With transition-state theory on r²SCAN+rVV10, we obtain for bis(cyclopentadienyl)cobalt adsorbed on bare ruthenium(0001) (in-plane cell area 1.01 nm²) a Arrhenius activation energy of molecular desorption (250 °C) of 1.88 eV, a log10 of the prefactor of molecular desorption in s⁻¹ (250 °C) of 16.9, a log10 of the rate constant of molecular desorption in s⁻¹ (150 °C) of -5.5, a log10 of the rate constant of molecular desorption in s⁻¹ (250 °C) of -1.2, a log10 of the rate constant of molecular desorption in s⁻¹ (350 °C) of 1.7 and a log10 of the rate constant of molecular desorption in s⁻¹ (450 °C) of 3.7. Calculations on (cyclopentadienyl)tris(dimethylamido)hafnium adsorbed on a full inhibitor layer of butyltrihydroxysilane (bound by Si(nBu)(OH)3 + NH2* → SiC4H11O3* + NH3; 3.4 per nm²), less one molecule per cell, on amorphous Si$_3$N$_4$ surface with 4.3 NH$_2$ nm⁻² and 4.3 NH nm⁻² (in-plane cell area 1.16 nm²) with transition-state theory on ωB97M-V//r²SCAN+rVV10 (remark: not checked against measurements; one patch of a glass that a learned potential made; the reference layer relaxed to a lower form; the slab has a lower form; with estimated vibrations) yield a Arrhenius activation energy of molecular desorption (250 °C) of 1.11 eV, a log10 of the rate constant of molecular desorption in s⁻¹ (150 °C) of 5.8, a log10 of the rate constant of molecular desorption in s⁻¹ (250 °C) of 8.4 and a log10 of the rate constant of molecular desorption in s⁻¹ (350 °C) of 10.1.